Computed values

Calculations on AlTaO4 (aluminum tantalate) [C2/m, #12] with GW (G₀W₀@PBE) yield a computed direct band gap of 6.542 eV.

With DFT (PBE), we obtain for As2CdGeRb [P-1, #2] (uniaxial strain ε = -2.4% along [100]) (remark: doubtful) a harmonic mean of the directional hole effective masses of 0.804 m0.

With SevenNet-l3i5+D3(BJ) (machine-learned potential), we obtain for GeO8Si2Sn [Cmm2, #35] a formation energy from the elements of -2.15 eV/atom.

With DFT (r2SCAN), we obtain for HfSi8TaTi2 [Pm, #6] (at 2 GPa) an average DOS within approximately ±0.4 eV of the Fermi level of 0.337 states/eV per atom.

Calculations on BaIn2O5Sr [Cc, #9] (uniaxial strain ε = +1% along [100]) with DFT (PBE) yield a strain energy of 0.438 meV atom⁻¹ and a longitudinal stress in uniaxial tension (+) or compression (−) of 0.834 GPa.

With RPBE, we obtain for AlBi2O6Y [P4/mmm, #123] a computed electronic band gap of 0.00 eV.

With PET-OMAD-S (machine-learned potential), we obtain for Se4Ta [P4/mcc, #124] a V/N of 22.0 Å^3/atom.

Calculations on TaN [P-62m] with DFT (r2SCAN) yield a formation energy from the elements of -1.37 eV/atom. Experimentally, TaN (phase not stated) has a formation enthalpy of -243.3 kJ/mol (298 K).

Calculations on a sheet of Re3Se5S with DFT (r2SCAN) yield a magnetic moment per atom of 0.25 μB per atom.

Calculations on Nb8CN7 [C2/m] (-0.5% uniaxial strain along [100]) with DFT (r2SCAN) yield a computed electronic band gap of 0.00 eV.

Calculations on Li7NbO6 [R3, #146] with HSEsol yield a computed electronic band gap of 5.23 eV.

With DFT (PBEsol), we obtain for Au2Na [Fd-3m, #227] (biaxially strained by -1.5% in the (001) plane) (remark: without LO-TO splitting) a highest-frequency Γ mode without LO–TO splitting of 229 1/cm.

With optB86b-vdW, we obtain for O6SnSr2Zr [Pmna, #53] (remark: doubtful) a harmonic mean of the directional hole effective masses of 2.092 m0.

Calculations on CoNiRu2Si8 [Cm, #8] (uniaxial strain ε = +2% along [010]) with DFT (PBEsol) yield a longest Si bond length in the first coordination shell of 2.846 angstrom and a ⟨ε_⊥⟩ of -0.652 %.

Calculations on ordered WS1.5Se0.5 [P2_1/m, #11] with r2SCAN+D3(BJ) yield a formation energy from the elements of -0.89 eV/atom.

With DFT (r2SCAN), we obtain for brannerite-type zinc metavanadate [C2/m, #12] (-2.4% biaxial (001) strain at constant perpendicular cell length) an average distance from each atom to its closest neighbor of 1.736 angstrom, a smallest first-neighbour distance of zinc of 1.948 angstrom and a longest Zn bond length in the first coordination shell of 2.172 angstrom.

Calculations on SnTe2Zn [Pmmn, #59] (at 4 GPa) with DFT (LDA) yield a N(E_F) of 0.329 states/eV per atom.

With hybrid DFT (HSE06), we obtain for Ag2PbO2 [C2/c] a computed electronic band gap of 2.26 eV.

Calculations on AlGaSe3 [Cm, #8] with MACE-MPA-0 (machine-learned potential) yield an arithmetic mean of the Voigt and Reuss shear moduli of 15.95 GPa, an aggregate Young's modulus Y (VRH) of 41.91 GPa, an isotropic Poisson ratio (VRH) of 0.313, a longitudinal wave speed c_L in a polycrystal of 3.509 km/s, a S-wave velocity of the polycrystalline material of 1.830 km/s and a θ_D^el of 213.6 K.

With revPBE, we obtain for a 2D sheet of NiI2 (nickel iodide) a harmonic mean of the directional hole effective masses of 0.540 m0 and a largest on-site spin moment of 1.256 μ_B.

Calculations on Mo2NOZr4 [P-3m1, #164] with DFT (PBE) yield a computed electronic band gap of 0.00 eV.

With RPBE, we obtain for HfTiN2 [P4/mmm] an average DOS within approximately ±0.2 eV of the Fermi level of 0.439 states/eV per atom and a mean Fermi velocity ⟨v_F⟩ of 6.953 10⁵ m/s.

With PBE+D3(BJ), we obtain for Mo2NbPtS8 [P-6m2, #187] a formation energy from the elements of -0.74 eV/atom.

With rigid-ion Morse (force field), we obtain for Mn2O6TiZr [R3, #146] a second-order elastic constant C44 of 51.15 GPa, an isotropic Poisson ratio (VRH) of 0.294, a longitudinal wave speed c_L in a polycrystal of 6.888 km/s, a S-wave velocity of the polycrystalline material of 3.720 km/s and a θ_D^el of 541.1 K.